First-principles data

| compound | symmetry | system | functional | remark | result | expt. |
|---|---|---|---|---|---|---|
| DyPt4In4 | P63/mmc | - | Meep, on r2SCAN | - | image contrast of the mask's dense lines 95.1 %; mask-induced best-focus difference between two pitches 7.3 nm | - |
| Ba1 Cu1 La1 Te3 | Pnma, #62 | - | r2SCAN+rVV10 | - | mass per unit volume 5.98 g/cc; energy above the lowest-energy combination of other phases -3 meV/atom; cohesive energy 4.52 eV per atom | - |
| Gd6IrO12 | R-3 | - | r²SCAN | without scattering by spins | lattice thermal conductivity κ_a at room temperature from r2SCAN BTE calculations 4.11 W/mK; κ_L along b at room temperature (r2SCAN, phonon BTE) 4.11 W/mK; c-axis phonon thermal conductivity κ_ph at room temperature (Boltzmann transport equation, r²SCAN meta-GGA) 5.30 W/mK; r2SCAN-BTE orientationally averaged lattice thermal conductivity at room temperature in the isotopically pure limit 4.52 W/mK; r2SCAN-BTE phonon thermal conductivity at room temperature, maximised over all directions 5.30 W/mK | - |
| S4 Sn3 Sr1 | R3m, #160 | - | r²SCAN | - | ΔE_f -0.95 eV per atom | - |
| Al8 Fe4 Lu1 | I4/mmm, #139 | - | r2SCAN, with independent particles | - | thin-film extinction coefficient (k) at λ = 248 nm 2.65; film refractive index at 248 nm 2.28 | - |
| Si2Se | Ama2 | temperature: 300, grain: 20, mass of: Se, mass: 28.1 | Boltzmann equation in r2SCAN, with Se's mass set to 28.1 | - | wave-like tunneling fraction of the lattice thermal conductivity at room temperature from the Boltzmann transport equation in r2SCAN with the mass of one element altered 0.56 %; four-phonon scattering fraction for heat-carrying modes at room temperature from the Boltzmann transport equation with r2SCAN and an altered atomic mass for one element 8.5 %; mean free path Λ_50 at which the normalized cumulative κ_lat reaches 0.5 (r²SCAN BTE, one element's mass modified, T = 300 K) 98.3 nm; a-axis lattice thermal conductivity κ_lat at room temperature with mass substitution on one element (r2SCAN, phonon BTE) 19.03 W/mK; κ_L along b at room temperature (r2SCAN, phonon BTE, modified mass for one element) 24.18 W/mK; c-axis lattice thermal conductivity at room temperature from the Boltzmann transport equation in r2SCAN with the atomic mass of one element altered 21.09 W/mK | - |
| cadmium tin phosphide chalcopyrite | - | - | AMSET without the carriers' screening of phonons (r2SCAN's bands fitted to HSE06's, with spin-orbit coupling) | - | AMSET electron drift mobility at room temperature 2602 cm²/Vs; peak n-type thermoelectric power factor S²σ at room temperature from AMSET 6.9 μW/(cm K²); Seebeck coefficient calculated with AMSET at room temperature and an electron concentration of 10¹⁹ cm⁻³ -70 μV/K; maximum n-type thermoelectric figure of merit at room temperature for an assumed κ_L 0.18; μ_e (AMSET, 300 K, second-best axis) 2479 cm²/Vs; electron POP scattering rate at room temperature (undoped crystal) 6.3 per ps | electron mobility = 2000 cm²/(V s) (chalcopyrite, single crystal, 1e+17 carriers per cm³, n-type, nominally pure, solution-grown, typical value) |
| HfGeO4 | I41/a | - | a calculation of effective masses (r2SCAN on HSE06's structure, without spin-orbit coupling) | - | separation ΔE between the top valence band and the next lower band at the hole band edge 0.00 eV | - |
| O6 Ru1 Sr4 (12-32) | R-3c, #167 | - | r²SCAN | - | surface energy σ 1.11 J/m² | - |
| Sn5 Te6 | C2/m, #12 | temperature: 300 | r²SCAN | - | 4-phonon to total scattering rate ratio for heat-carrying modes (phonon BTE, r2SCAN, 300 K) 13.9 %; phonon mean free path at which the normalized cumulative κ_L reaches 0.5 (BTE with r2SCAN, T = 300 K) 10.6 nm | - |
| Bi1 Y1 Zr2 | Cmcm, #63 | - | r²SCAN | - | mass per unit volume 7.61 g/cc; energy above the lowest-energy combination of other phases 8 meV/atom; cohesive energy 5.00 eV per atom; N(E_F) 0.88 per eV per atom | - |
| Fe4 Ti5 V1 | P4/mmm, #123 | u: 4.9, double counting: fixed, bands: r2scan, kelvin: 600 | r2SCAN+DMFT at 600 K with U = 4.9 eV and a fixed double counting | with mostly assumed scattering | κ_e(600 K) from paramagnetic DMFT 25.1 W/mK | - |
| Al1 Ca3 Sb3 | Pnma, #62 | - | r2SCAN+rVV10 | - | DOS effective mass of electrons m_de 0.52 mₑ; density of states effective mass of holes m_dh 0.69 mₑ; minimum energy separation to the next conduction band for states near the CBM 0.08 eV; smallest principal value of the conduction-band effective mass tensor 0.14 mₑ; heaviest principal electron mass 1.50 mₑ; splitting between the spin-up and spin-down conduction band minima 0.00 eV | - |
| Au1 Te3 Y4 | Cmmm, #65 | - | r2SCAN+rVV10 | - | ΔE_f -1.41 eV per atom | - |
| Al3 Ni4 Ta1 | R-3m, #166 | - | r²SCAN | - | spin polarization of the current (negative for minority spin) 0.00 %; lowest plasma frequency ω_p along any direction 3.53 eV; highest Drude plasma frequency along any direction 3.62 eV; electron mean free path–resistivity product λρ_0 14.5 10⁻¹⁶ Ω m²; resistivity × electron MFP, best axis 14.1 10⁻¹⁶ Ω m²; resistivity × electron MFP, worst axis 14.7 10⁻¹⁶ Ω m² | - |
| CaLu2O4 | Cmcm | - | PBE0 | - | theoretical bandgap 5.53 eV | - |
| orthorhombic MnNiGe | - | - | r²SCAN | - | shear modulus G 52 GPa; Young's modulus (Y) 137 GPa | - |
| Al2 O1 Zr3 | P4_132, #213 | - | r²SCAN | - | phonon mean free path at which the normalized cumulative κ_L reaches 0.5 (BTE with r2SCAN, T = 600 K) 31.1 nm; 4-phonon to total scattering rate ratio for heat-carrying modes (phonon BTE, r2SCAN, 600 K) 4.0 % | - |
| thorium(IV) nitride | R-3m, #166 | - | DD-RSH-CAM with spin-orbit coupling | - | theoretical DD-RSH-CAM E_g(min. direct) − E_g(fundamental) 0.43 eV | - |
| C4 Nb3 Zr1 | I4/mmm, #139 | - | r²SCAN | - | bulk modulus 291 GPa | - |
| iron indium sulfide | P-3m1, #164 | - | r2SCAN+rVV10 | - | phonon mean free path at which the normalized cumulative κ_L reaches 0.5 (BTE with r2SCAN, T = 300 K) 17.2 nm; 4-phonon to total scattering rate ratio for heat-carrying modes (phonon BTE, r2SCAN, 300 K) 11.1 % | - |
| Mo2Ni3P | P63/mmc | - | r²SCAN | - | mean atomic volume 11.8 A^3/atom | - |
| P8 Sr1 | P-1, #2 | - | HSE06 | - | theoretical smallest direct gap 1.68 eV | - |
| inverse Heusler Fe2CoSi | - | - | r²SCAN | - | bulk modulus 216 GPa | - |